NaICl6 (C2/c) by r2SCAN+rVV10 => abs(CQ) for I 39.5 MHz, highest-frequency I NQR line 10.5 MHz
GaIn3Zn4Sr2 (P-4m2) by r²SCAN => abs(CQ) for Ga 18.6 MHz, highest-frequency Ga NQR line 9.32 MHz